Calculated properties

[DFT (r2SCAN)] CaLaAgTe3 (space group Cmcm): mean electron mass = 0.77 electron masses
[DFT (PBEsol)] Zn12Si5GeO24 (space group P1): mean electron mass = 0.35 electron masses